HSE06+D3(BJ) predicts that an atomically thin sheet of Pt<sub>3</sub>TeS<sub>2</sub>Se<sub>3</sub> [Cm, monoclinic] (1 ML) (remark: doubtful: it includes the strain energy of another functional's geometry) has a formation energy per atom of -0.27 eV atom⁻¹.

OFR2 predicts that Au<sub>5</sub>Sn<sub>4</sub> [I4/m, tetragonal] (remark: doubtful: it includes the strain energy of another functional's geometry) has a formation energy per atom of -0.03 eV atom⁻¹.

PET-OMAD-S+D3(BJ) (machine-learned potential) gives Cd8Hg2Te3SSe6 [Pm] a formation energy per atom of -0.35 eV atom⁻¹.

DFT-PBEsol predicts that Ta<sub>3</sub>TiRh<sub>4</sub>Cu<sub>16</sub> [P-43m, cubic] has a formation energy per atom of -0.16 eV atom⁻¹.

PET-OMat-S (machine-learned potential) predicts that Co<sub>5</sub>Te<sub>6</sub> [R-3, rhombohedral] has a formation energy per atom of -0.12 eV atom⁻¹.

DFT-r2SCAN predicts that WNi<sub>3</sub>Zn<sub>2</sub> [P4/mmm, tetragonal] has a formation energy per atom of -0.14 eV atom⁻¹.

DFT-r2SCAN gives orthorhombic RuB<sub>2</sub> a formation energy per atom of -0.31 eV atom⁻¹.

DFT-r2SCAN predicts that ordered Hf<sub>0.5</sub>Zr<sub>2.5</sub>In<sub>2</sub> [P4/mmm, tetragonal] has a formation energy per atom of -0.36 eV atom⁻¹.